Calculated properties

Task: estimate the r2SCAN+rVV10 result for C2H6 adsorbed on hydroxylated β-Ga2O3(010), with 5.8 terminal OH and 5.8 bridging OH per nm² (coverage 0.73 per nm², intact).
Answer: shortest non-bonded adsorbate H to surface Ga distance 3.06 Å, largest Δr(C–H) upon adsorption 0.005 Å and largest change in C-C bond length on adsorption 0.001 Å